ZrS (zirconium monosulfide) in No. 129, biaxially strained by +0.8% in the (110) plane
functional: optB88-vdW
remark: doubtful
mean Fermi velocity: 4.513 10⁵ m/s